Computed values

According to TASK, K2PdS2 [Cmc21] (remark: doubtful) has a harmonic mean of the directional hole effective masses of 1.621 m_0.